Formula; Space group; Case; Method; Remark; Result
anatase O₂Ti; I4₁/amd; vacant Ti site (VTi), total spin moment of 1 μB in the -1 charge state and 0 μB in the -2 charge state, with a metastable structure in the -2 charge state; DD-r²SCAN; "one charge is never the lowest (negative U); the host also self-traps holes; from an extrapolated curve; such barriers missed their lab check, and real ones can be far lower"; classical hole capture barrier at charge -2 from the configuration coordinate diagram 0.16 eV
ZnInGaO4; R3m; Pt on Zn's site, ordered model, charge +2, 2 unpaired electrons, no free-carrier scattering, 1e20 defects/cm³; r²SCAN + T-matrix and Boltzmann transport; "this method missed its lab check on dopants that give free carriers; the defect's scattering is probably a little low; leaves out scattering by the defect's spin or reorientation; the real, disordered material conducts heat much less well"; "average phonon-defect scattering rate at 0.5 THz due to force-constant changes only 0.29 ns⁻¹; average phonon-defect scattering rate at 1 THz due to force-constant changes only 9.8 ns⁻¹; average phonon-defect scattering rate at 1.5 THz due to force-constant changes only 280 ns⁻¹"
gaseous AuMe(PH3); -; name: methyl(phosphine)gold; binary-encounter-Bethe (BEB) theory on G0W0 levels//ωB97X-D3(BJ); not checked against measurements; "electron-impact total ionization cross section (TICS) at 10 eV 0.265 Å²; electron-impact total ionization cross section (TICS) at 12 eV 1.31 Å²; electron-impact total ionization cross section (TICS) at 15 eV 3.35 Å²; electron-impact total ionization cross section (TICS) at 20 eV 7.05 Å²; electron-impact total ionization cross section (TICS) at 30 eV 11.8 Å²; electron-impact total ionization cross section (TICS) at 50 eV 15.2 Å²"
the aqueous cleavage of the Si-O bond of Si(OH)3-OAs(OH)2 (a cluster model of arsenic-doped oxide) by HF with HCl; -; 3 further explicit waters, etchant at 1 mol/L, its parts already together, associative path; LC-ωPBE-D3(BJ)/SMD//B3LYP-D4; "this method missed its lab check; the change with temperature is unreliable"; base-10 logarithm of the per-bond Eyring rate in s⁻¹ at 80 °C and a pre-associated etchant concentration of 1 mol L⁻¹ 4.5
magnesium at the Σ9 (114)[11̄0] symmetric tilt grain boundary in fcc copper; -; Cu substitutional site, 0.6 Å off the boundary plane, 1 solute/1.08 nm²; DFT-r2SCAN; this method missed its lab check; solute segregation energy, referenced to a substitutional site in bulk Cu (negative values favour segregation) 0.03 eV
diamond cubic Si; Fd-3m; In on Si's site next to interstitial Cr, charge 0, spin 5/2, about C3v symmetry, nucleus: In with 4 Si at 2.45 to 2.60 Å and 1 Cr at 2.64 Å, part of the defect, 2.64 Å from the atom with the most spin; r²SCAN on HSE06 geometries; -; Voronoi spin population of the atom 0.057 electrons
M-phase (P21/c) Hf₀.₅Zr₀.₅O₂ (111) film with 5 layers of metal ions and vacuum on both sides; -; alternating planes of hafnium and zirconium, uptake of 3 HCl per 49 Å² cell on each face; LDA on r²SCAN+rVV10 geometries; "not checked against measurements; sensitive to the arrangement of H"; magnitude of the vacuum potential step across the slab 0.01 eV
pristine RuAl (110) facet; -; "surface Al atom (bonded to 6 Ru and 3 Al, and to Ni of the adsorbate; 0.1 Å below the adsorbate-free surface's top heavy atom; one of 2 alike) beside intact adsorbed NiCp2, surface coverage 1.00 nm⁻²"; r²SCAN ΔSCF on r²SCAN+rVV10 geometries; "its lab check passed, but had no case like this; partly dissociated, with a bond stretched by over 18%"; "Al 2p3/2 core-level shift with respect to the substrate line -0.01 eV; ΔBE_initial(Al 2p3/2) vs. substrate peak 0.16 eV; final-state (screening) contribution to the Al 2p3/2 binding energy shift from the substrate line -0.17 eV"
AlI₂ on the Al/Cu-terminated η2-CuAl(001) surface, with a the longest and b the shortest cell axis; -; -; rev-vdW-DF2; "this method missed its lab check; some starts fell apart, so it may be short-lived"; formation energy with Al(s), HI(g) and H₂(g) as reference states -3.40 eV
amorphous In-Ga-Zn oxide (In:Ga:Zn = 2:3:1); -; "O atom (of a hydroxyl; neighbours Ga at 2.01 Å (which has 5 O), In at 2.18 Å (6 O), In at 2.38 Å (6 O); H at 0.972 Å; 0.97 Å from the defect) at interstitial H (charge +1; as a hydroxyl; nearest metals Ga at 2.5 Å, In at 2.6 Å, In at 2.8 Å, In at 2.8 Å and In at 3.1 Å)"; r²SCAN with half a core hole; "such values missed their lab check; a learned potential made the glass"; "O K-edge onset energy relative to that of the same atom in the defect-free cell 2.48 eV; defect-induced shift of the same atom's O K-edge absorption centroid 1.29 eV"
one Ta atom adsorbed on a freestanding 1H-MoS₂ monolayer bearing one upper-surface V_S, at 2% biaxial tension; -; adatom binding site reached from the lower side; r²SCAN+rVV10; this method missed its lab check; z coordinate relative to the sheet's mid-plane -1.74 Å
a Ge dangling bond (backed by two Ge and one O) with P in place of the Ge near the interface of GeO2 on Ge(001); -; 0.8 Å into the Ge from interface 1; TASK; "one site in one model; one charge is only metastable; the same calculation in HSE06 missed its lab check"; (+1/0) charge transition level above the Ge VBM -0.70 eV